Calculated properties

Crystal	Space group	System	Theory	Remark	Result
VMoNb₂S₈	Pmm2	neutral vacant Nb site (Va_Nb) (site 2 of 2), periodic cell with 24 atoms	HSEsol	-	net magnetic moment of the simulation cell (spin only) 0.950 μB; highest spin moment of any atom 1.120 μB
TaLiF₆	R3̄	Zn dopant on a Li site (ZnLi), substitution level 1/4	r²SCAN	-	net magnetic moment of the simulation cell (spin only) 1 μB; highest spin moment of any atom 0.267 μB
Cu2CoGeS4	I-42m	Cd substituting for Cu, 1 in 8	HSE06	not the ground state	computed widest gap in the density of states around E_F 1.313 eV; computed occupied-unoccupied gap 0.000 eV; net magnetic moment of the simulation cell (spin only) 11 μB; highest spin moment of any atom 2.387 μB
UPTe(100)	I4/mmm	6.0 Å slab	HSE06	-	work function φ 4.73 eV
tetragonal Na₃SbS₄	P4̄2₁c	neutral vacant Sb site (VSb), periodic cell with 32 atoms	HSE06	-	average nearest-neighbor outward relaxation at the defect site -0.741 angstrom; maximum host-atom displacement 0.869 angstrom
AlAgTe₂	I4̄2d	Hf dopant on an Ag site (HfAg), substitution level 1/10	r²SCAN	doubtful	substitution energy 2.44 eV
MoTi₃Si₄(110)	Cmc2₁	11.7 Å slab	HSE06	-	work function φ 4.60 eV
Mg2ZnCdS4	Cm	-	PET-OMat-S (machine-learned potential)	-	V/N 23.1 Å3/atom
AlPd₅Y	P4/mmm	Ag dopant on a Pd site (AgPd) (12-fold site), substitution level 1/20	AM05	doubtful: it includes the strain energy of another functional's geometry	substitution energy 0.39 eV
Ti₂ZrN₄	Cmcm	C dopant on a N site (CN) (next to 2 Ti and 2 Zr), substitution level 1/24	r²SCAN	-	substitution energy 4.09 eV
Cr3Si-type PtMo₃	-	Pd dopant on a Mo site (PdMo), 8.33% Pd doping	r²SCAN	doubtful	DOS within ~0.4 eV of E_F 0.810 states/eV per atom
Rh3CuZn2	Cmmm	(010) surface, 6.3 Å film	r²SCAN	-	specific surface energy 1.88 J m-2
Pd₅YMg₂	I4/mmm	Cd dopant on a Mg site (CdMg), substitution level 1/8	rMS-RPBEl	-	DOS within ~0.4 eV of E_F 0.337 states/eV per atom
In₃AlLa₄Se₈	Cm	-	r²SCAN	-	hole effective mass (harmonic mean over directions) 0.358 mₑ; mixing enthalpy with respect to Pmc21 LaInSe₂ and Pmc21 LaAlSe₂ 2.296 meV/atom
GaCoGe	P4/nmm	Au dopant on a Co site (AuCo), substitution level 1/8	r²SCAN	-	DOS within ~0.4 eV of E_F 0.293 states/eV per atom; DOS spin polarization near E_F 8.21 %; net magnetic moment of the simulation cell (spin only) 5.723 μB; highest spin moment of any atom 0.996 μB
MnCa₂Br₆	C2/m	nanosheet, 1-layer-thick film	optPBE-vdW	-	CBM depth below vacuum 4.56 eV
AuPtCa₄(101)	P4/mmm	4.0 Å slab	vdW-DF-C09	-	DOS within ~0.2 eV of E_F 0.708 states/eV per atom
Al₅Cr₂Hf	C2/m	Nb dopant on a Hf site (NbHf), substitution level 1/4	r2SCAN+rVV10	-	DOS within ~0.4 eV of E_F 0.372 states/eV per atom; DOS spin polarization near E_F -16.67 %; net magnetic moment of the simulation cell (spin only) 26.18 μB; highest spin moment of any atom 3.231 μB
Ga₆CoBa	P4/mmm	Zn dopant on a Ga site (ZnGa) (next to 5 Ga), 4.17% Zn doping	vdW-DF-cx	-	DOS within ~0.4 eV of E_F 0.526 states/eV per atom
LaPdCuSn2	Cmme	Co substituting for Pd, 1 in 6	GGA-PBEsol	-	DOS within ~0.4 eV of E_F 0.478 states/eV per atom
PbCaSrBaSe₄	P2/m	-	HSE06	-	V/N 30.8 Å3/atom
Ni₂Pt₄CoFe(100)	I4/mmm	7.6 Å slab	r²SCAN	-	DOS within ~0.2 eV of E_F 0.881 states/eV per atom; DOS spin polarization near E_F -49.19 %; highest spin moment of any atom 3.459 μB
NbLiO₂(112̄0)	R3m	8.7 Å slab	HSE06	-	E_vac − E_VBM 3.37 eV
YGaGe	P3m1	neutral Ga-on-Ge antisite, 24-atom cell	r²SCAN	-	DOS within ~0.4 eV of E_F 0.188 states/eV per atom